A neutral Si vacancy defect (VSi) in SrMgPt2Si2 (strontium magnesium platinum silicide) in P-3m1, #164 (54-atom cell) was studied in OFR2, where its DOS within ~0.4 eV of EF equals 0.389 states/eV per atom.